Simulation summary

r²SCAN predicts that C on O's site next to P on Si's site in alpha-quartz SiO2 (space group P3221) (in its lowest form at each charge) (remark: the supercell may bias an open shell's anisotropy; not checked against measurements) has a slope of the formation energy with tensile biaxial strain in the (001) plane (charge +1, Fermi level at the valence band top) of 9 meV/%, a slope of the formation energy with tensile strain under uniaxial stress along [100] (charge +1, Fermi level at the valence band top, minimum over orientations) of -17 meV/% and a slope of the formation energy with tensile strain under uniaxial stress along [100] (charge +1, Fermi level at the valence band top, maximum over orientations) of 25 meV/%.
r²SCAN gives a Zn atom (bonded to 5 O; to 4 O without the defect; 2.87 Å from the defect) at interstitial H (charge +1; as a hydroxyl; nearest metals Ga at 2.4 Å, Ga at 2.5 Å, Zn at 2.9 Å, In at 3.1 Å and Ga at 3.2 Å) in amorphous mixed oxide of indium, gallium and zinc in the atomic proportions 1:2:1 (remark: such values missed their lab check; a learned potential made the glass) a quadrupole coupling C_Q of ⁶⁷Zn of 16.0 MHz and a field-gradient asymmetry η of 0.81.
r²SCAN+rVV10 predicts that the band of the antisymmetric Hf-Cl stretch of Cl bonded to Hf (2 modes per cell) at the reacting site after the step O-H* + HfCl4 → O-HfCl3* + HCl on β-Si3N4(0001) with 6.0 OH and 6.0 NH per nm² (1.5 nm² cell) (remark: such values missed their lab check in r2SCAN+rVV10; the product may have lower forms; less sure, as it couples to atoms that were held) has a harmonic wavenumber of the band's lowest mode of 391 cm-1 and a harmonic wavenumber of the band's highest mode of 398 cm-1.
transition-state theory on rev-vdW-DF2//r²SCAN+rVV10 predicts that the reaction Si3H8(g) → Si3H7* + H* (dissociative adsorption) at two bonded surface atoms (bare Ge and bare Ge) on H/Ge(110) surface, H-covered everywhere but the reaction site (A = 1.36 nm² per surface cell) (remark: r2SCAN+rVV10 missed its lab check on barriers; a lower path may exist) has a log10 of the rate of crossing the barrier in s⁻¹ (from the gas at 1 Torr, per free site, 300 °C) of -4.2, a log10 of the rate of crossing the barrier in s⁻¹ (from the gas at 1 Torr, per free site, 400 °C) of -3.5, a log10 of the rate of crossing the barrier in s⁻¹ (from the gas at 1 Torr, per free site, 500 °C) of -3.0, a log10 of the rate constant of crossing the barrier in s⁻¹ (from the adsorbed state, 300 °C) of 4.0, a log10 of the rate constant of crossing the barrier in s⁻¹ (from the adsorbed state, 400 °C) of 5.2 and a log10 of the rate constant of crossing the barrier in s⁻¹ (from the adsorbed state, 500 °C) of 6.0.